Computed values

Compound & Functional & Minimum bond length from adsorbed-species carbon to surface iridium [Å] & Longest C–C bond in the adsorbed species [Å] \\
\hline
CCH2CHCCCH2CHC adsorbed on Ir(111) & rev-vdW-DF2 & 1.94 & 1.54 \\